Simulation summary

the H interstitial at the SiO2/Si0.75Ge0.25(110) interface (Si0.75Ge0.25 strained to Si) (depth 9.4 Å in Si0.75Ge0.25 from interface 2, 1 Ge + 1 Si neighbours for q = +1, 1 Si for q = -1) was studied in TASK (remark: one site in one model; includes a wider rearrangement of the stack; its depth differs with its charge; the same calculation in HSE06 missed its lab check), where its disproportionation energy U_eff for 2 D^q → D^(q+1) + D^(q−1), q = 0 equals -0.24 eV. V_Si near the Si3N4/Si(111) interface (4.6 Å into Si from interface 1, 4-fold Si-coordinated site) was studied in TASK (remark: one site in one model; a nearby site is lower; a lower state of another sort isn't counted; the same calculation in HSE06 missed its lab check), where its disproportionation energy U_eff for 2 D^q → D^(q+1) + D^(q−1), q = +1 equals 0.35 eV and its disproportionation energy U_eff for 2 D^q → D^(q+1) + D^(q−1), q = 0 equals 0.95 eV. Within r²SCAN, C on Hf's site near the interface of monoclinic HfO2(001) on amorphous SiO2 (0.4 Å into monoclinic HfO2 from interface 2, site bonded to 7 O) (remark: one site in one model; includes a wider rearrangement of the stack; its depth differs with its charge; the same calculation in HSE06 missed its lab check) is found to have a disproportionation energy U_eff for 2 D^q → D^(q+1) + D^(q−1), q = -1 of -1.93 eV. H_i close to the Si(110)–SiO2 boundary (site in a-SiO2 at 1.3 Å from interface no. 1, coordinated by 2 Si in the +1 state and by 1 Si in the -1 state) was studied in HSE (remark: one site in one model; its rebonding leaves an atom further out short of a bond; its depth differs with its charge; this method missed its lab check), where its disproportionation energy U_eff for 2 D^q → D^(q+1) + D^(q−1), q = 0 equals -0.38 eV. interstitial O near the interface of amorphous Al2O3 on bixbyite In2O3(001) (0.0 Å into the amorphous Al2O3 from interface 2, bonded to 1 Al + 1 In + 1 O at charge +2, bonded to 4 In at charge -2) was studied in TASK (remark: one site in one model; not converged with the cell's size; the same calculation in HSE06 missed its lab check), where its disproportionation energy U_eff for 2 D^q → D^(q+1) + D^(q−1), q = +1 equals 0.50 eV. Within HSE, an O vacancy near the interface of HfO2/SiO2 on the Si(110) substrate (a-SiO2 on the top Si(110) face, 0.2 Å into the SiO2 from interface 1, site coordination 2 Si) (remark: one site in one model; this method missed its lab check) is found to have a disproportionation energy U_eff for 2 D^q → D^(q+1) + D^(q−1), q = 0 of 5.52 eV. an Al vacancy near the interface of pseudomorphic Al0.25Ga0.75N on GaN(0001) (6.1-Å depth in Al0.25Ga0.75N relative to interface 2, where Al0.25Ga0.75N meets the (000-1) N-face of GaN, 4 bonds to N) was studied in HISS (remark: one site in one model; the same calculation in HSE06 missed its lab check), where its disproportionation energy U_eff for 2 D^q → D^(q+1) + D^(q−1), q = -1 equals 0.55 eV and its disproportionation energy U_eff for 2 D^q → D^(q+1) + D^(q−1), q = -2 equals 0.35 eV. Within r2SCAN+rVV10, an O vacancy near the interface of amorphous Al2O3 on monolayer WSe2 (1.7 Å into the amorphous Al2O3 from interface 1, at a site bonded to 3 Al) (remark: one site in one model; not converged with the cell's size; a lower structure may be missing; the same calculation in HSE06 missed its lab check) is found to have a disproportionation energy U_eff for 2 D^q → D^(q+1) + D^(q−1), q = +1 of -0.11 eV. Within r²SCAN, N on O's site near the interface of amorphous SiO2 on amorphous InGaZnO4 (2.5 Å into the amorphous InGaZnO4 from interface 1, at a site bonded to 1 Ga + 1 In + 1 Zn) (remark: one site in one model; a nearby site is lower; a lower state of another sort isn't counted; includes a wider rearrangement of the stack; not converged with the cell's size; an unsure charge correction; its depth differs with its charge; the same calculation in HSE06 missed its lab check) is found to have a disproportionation energy U_eff for 2 D^q → D^(q+1) + D^(q−1), q = +4 of -0.09 eV. a silicon vacancy close to the interface between a SiO2 overlayer and 4H-SiC(11-20) (2.3 Å past interface 1 into 4H-SiC, position bonded to 4 carbon atoms) was studied in r²SCAN (remark: one site in one model; the defect moves or rebonds away from this site; the same calculation in HSE06 missed its lab check), where its disproportionation energy U_eff for 2 D^q → D^(q+1) + D^(q−1), q = -2 equals 0.47 eV. Within HISS, hydrogen at an interstitial site near the junction of monoclinic-phase ZrO2(001) and amorphous SiO2 (within amorphous SiO2, 6.8 Å off interface 2, attached to 1 O in charge state q = +1, to 1 Si in charge state q = -1) (remark: one site in one model; its depth differs with its charge; the same calculation in HSE06 missed its lab check) is found to have a disproportionation energy U_eff for 2 D^q → D^(q+1) + D^(q−1), q = 0 of -1.09 eV. interstitial H near the SiO2/GaN(1-100) interface (within amorphous SiO2, 2.1 Å off interface 1, attached to 1 O in charge state q = +1, to 1 Ga in charge state q = -1) was studied in TASK (remark: one site in one model; the H stays a proton, with its electrons on the stack's own atoms; its depth differs with its charge; the same calculation in HSE06 missed its lab check), where its disproportionation energy U_eff for 2 D^q → D^(q+1) + D^(q−1), q = 0 equals -0.28 eV. interstitial O near the interface of amorphous HfO2 on amorphous InGa3Zn2O8 (2.5 Å into the amorphous HfO2 from interface 1, bonded to 2 Hf + 1 O at charge +2, bonded to 3 Hf + 1 Zn at charge -2) was studied in r²SCAN (remark: one site in one model; the defect moves or rebonds away from this site; the same calculation in HSE06 missed its lab check), where its disproportionation energy U_eff for 2 D^q → D^(q+1) + D^(q−1), q = 0 equals 1.34 eV. Within HISS, In substituting for As near the interface between HfO2 and In-terminated InAs(001) (InAs side of interface 1 (upper cation-terminated (001) face, against HfO2), 8.2 Å deep, coordinated by 4 In) (remark: one site in one model; includes a wider rearrangement of the stack; not converged with the cell's size; the same calculation in HSE06 missed its lab check) is found to have a disproportionation energy U_eff for 2 D^q → D^(q+1) + D^(q−1), q = +2 of 0.25 eV. interstitial O near the interface of Al2SiO5 on GaN(0001) (1.3 Å into the amorphous Al2SiO5 from interface 2, the N face, (000-1), of GaN against Al2SiO5, bonded to 2 Al + 1 Si at charge +2, bonded to 3 Al at charge -2) was studied in TASK (remark: one site in one model; includes a wider rearrangement of the stack; the defect moves or rebonds away from this site; its depth differs with its charge; the same calculation in HSE06 missed its lab check), where its disproportionation energy U_eff for 2 D^q → D^(q+1) + D^(q−1), q = -1 equals -1.71 eV. Within DD-PBE0, self-trapped holes (a peroxide at charge +2) in amorphous In-Ga-Zn oxide (In:Ga:Zn = 5:1:3) (within a few Å of an O atom contributing to the VBM, initially fourfold coordinated by Zn (1.89 Å) and In (2.07, 2.24, 2.24 Å)) (remark: a learned potential made the glass; not checked against measurements, and a related check on crystals missed; a single hole may be bound too weakly; one site in one model) is found to have a correlation energy U including structural relaxation of -0.74 eV. interstitial O near the Al2O3/GaN(0001) interface (0.0 Å into the GaN from interface 2, the N face, (000-1), of GaN against Al2O3, bonded to 3 Ga at charge +2, bonded to 3 Al at charge -2) was studied in r²SCAN (remark: one site in one model; not converged with the cell's size; its depth differs with its charge; the same calculation in HSE06 missed its lab check), where its disproportionation energy U_eff for 2 D^q → D^(q+1) + D^(q−1), q = -1 equals -1.21 eV. Within HISS, nitrogen substituting for oxygen in amorphous indium gallium zinc oxide (In:Ga:Zn = 1:4:1) (site-averaged value) (remark: a learned potential made the glass; not checked against measurements, and a related check on crystals missed; a single hole may be bound too weakly) is found to have a correlation energy U including structural relaxation of 0.16 eV. an Al vacancy close to the SiO2/Al0.25Ga0.75N interface for the two polar orientations of Al0.25Ga0.75N (0.6 Å into the Al0.25Ga0.75N from interface 1, the metal face, (0001), of Al0.25Ga0.75N against SiO2, at a site bonded to 3 N + 1 O) was studied in HISS (remark: one site in one model; the same calculation in HSE06 missed its lab check), where its disproportionation energy U_eff for 2 D^q → D^(q+1) + D^(q−1), q = -2 equals 0.83 eV. extra O atom at an interstitial site near the amorphous Al2O3/amorphous In3GaZn2O8 interface (interface 2, 1.4 Å into a-Al2O3, bonds to 1 Al + 2 O (q = +2) and to 3 Al + 1 In (q = -2)) was studied in TASK (remark: one site in one model; the same calculation in HSE06 missed its lab check), where its disproportionation energy U_eff for 2 D^q → D^(q+1) + D^(q−1), q = +1 equals 0.50 eV and its disproportionation energy U_eff for 2 D^q → D^(q+1) + D^(q−1), q = 0 equals 1.52 eV. Within r²SCAN, zinc substituting for hafnium near the interface of amorphous HfO2 on amorphous InGaZnO4 (1.3 Å deep in the a-HfO2 layer measured from interface 2, bonded to 6 O) (remark: one site in one model; includes a wider rearrangement of the stack; involves a charge at which the stack's own anions bond to each other; the same calculation in HSE06 missed its lab check) is found to have a disproportionation energy U_eff for 2 D^q → D^(q+1) + D^(q−1), q = +1 of 0.11 eV, a disproportionation energy U_eff for 2 D^q → D^(q+1) + D^(q−1), q = 0 of 0.51 eV and a disproportionation energy U_eff for 2 D^q → D^(q+1) + D^(q−1), q = -1 of -0.19 eV. W substituting for Hf near the interface of amorphous HfO2 on single-layer WSe2 (2.7 Å deep in the a-HfO2 layer measured from interface 1, bonded to 7 O) was studied in HSE06+D3(BJ) (remark: one site in one model; includes a wider rearrangement of the stack; not converged with the cell's size; this method missed its lab check), where its disproportionation energy U_eff for 2 D^q → D^(q+1) + D^(q−1), q = 0 equals 0.71 eV and its disproportionation energy U_eff for 2 D^q → D^(q+1) + D^(q−1), q = -1 equals 0.06 eV. V_Ga near the interface of Si3N4 on polar Al0.25Ga0.75N surfaces (distance into Al0.25Ga0.75N from interface 1 of 5.8 Å, interface 1 being the metal-polar (0001) face of Al0.25Ga0.75N against Si3N4, neighbours 4 N) was studied in HSE (remark: one site in one model; the defect moves or rebonds away from this site; a broken-symmetry spin state; this method missed its lab check), where its disproportionation energy U_eff for 2 D^q → D^(q+1) + D^(q−1), q = +2 equals 0.28 eV and its disproportionation energy U_eff for 2 D^q → D^(q+1) + D^(q−1), q = +1 equals -0.51 eV. interstitial O in a non-crystalline In-Ga-Zn mixed oxide (In:Ga:Zn = 4:1:1 by moles of metal) (site whose relaxed q = 0 state is a peroxy group, bonds in Å: first O to Zn 2.01, In 2.21 and In 2.65, second O to In 2.20 and 2.26) was studied in r²SCAN (remark: a learned potential made the glass; not checked against measurements, and a related check on crystals missed; a single hole may be bound too weakly; one site in one model; includes a lasting rearrangement of the glass), where its correlation energy U including structural relaxation equals -0.72 eV. P vacancy near the interface of coherently strained In0.5Ga0.5P on GaAs(001) (depth in In0.5Ga0.5P = 3.5 Å relative to interface 1, first-shell neighbours 2×Ga, 2×In) was studied in TASK (remark: one site in one model; the same calculation in HSE06 missed its lab check), where its disproportionation energy U_eff for 2 D^q → D^(q+1) + D^(q−1), q = 0 equals 0.11 eV. Within HISS, V_Ge near the SiO2/Si0.5Ge0.5(001) interface with Si0.5Ge0.5 coherently strained to Si (depth in Si0.5Ge0.5 = 2.1 Å relative to interface 1, first-shell neighbours 2×Ge, 2×Si) (remark: one site in one model; the defect moves or rebonds away from this site; includes a wider rearrangement of the stack; the carrier is trapped on other atoms nearby; its rebonding leaves an atom further out short of a bond; the same calculation in HSE06 missed its lab check) is found to have a disproportionation energy U_eff for 2 D^q → D^(q+1) + D^(q−1), q = -1 of 0.18 eV. Within HISS, V_As near the HfO2/GaAs(001) interface (Ga-terminated GaAs) (GaAs side of interface 1 (upper cation-terminated (001) face, against HfO2), 1.8 Å deep, coordinated by 4 Ga) (remark: one site in one model; includes a wider rearrangement of the stack; not converged with the cell's size; the same calculation in HSE06 missed its lab check) is found to have a disproportionation energy U_eff for 2 D^q → D^(q+1) + D^(q−1), q = -1 of 0.81 eV. Within TASK, a Si vacancy near the Si(001)/pseudomorphic Ge interface (7.5 Å into Si from interface 1, 4-fold Si-coordinated site) (remark: one site in one model; the same calculation in HSE06 missed its lab check) is found to have a disproportionation energy U_eff for 2 D^q → D^(q+1) + D^(q−1), q = -1 of 0.04 eV. V_Si near the Al2O3/Si(001) interface (8.6 Å into the Si from interface 2, the lower (001) face of Si against Al2O3, at a site bonded to 4 Si) was studied in r²SCAN (remark: one site in one model; a broken-symmetry spin state; the same calculation in HSE06 missed its lab check), where its disproportionation energy U_eff for 2 D^q → D^(q+1) + D^(q−1), q = 0 equals 0.44 eV. Within r²SCAN, an O vacancy near the interface of Hf0.5Zr0.5O2/SiO2 on the Si(001) substrate (1.1 Å into the amorphous Hf0.5Zr0.5O2 from interface 2, the first interface of SiO2 with Hf0.5Zr0.5O2, at a site bonded to 1 Hf + 2 Zr) (remark: one site in one model; not converged with the cell's size; a lower structure may be missing; the same calculation in HSE06 missed its lab check) is found to have a disproportionation energy U_eff for 2 D^q → D^(q+1) + D^(q−1), q = +1 of 0.11 eV. Within HISS, nitrogen substituting for oxygen in amorphous indium gallium zinc oxide (In:Ga:Zn = 3:1:1) (on O site, pre-defect bond distances to Zn/In/In = 1.92/2.06/2.08 Å) (remark: a learned potential made the glass; not checked against measurements, and a related check on crystals missed; a single hole may be bound too weakly; one site in one model; includes a lasting rearrangement of the glass) is found to have a correlation energy U including structural relaxation of 0.21 eV. Within HISS, a Si vacancy near the interface of Si2N2O on Si(001) (9.0 Å into the Si from interface 2, at a site bonded to 4 Si) (remark: one site in one model; a nearby site is lower; a lower state of another sort isn't counted; a broken-symmetry spin state; the same calculation in HSE06 missed its lab check) is found to have a disproportionation energy U_eff for 2 D^q → D^(q+1) + D^(q−1), q = +1 of 0.18 eV.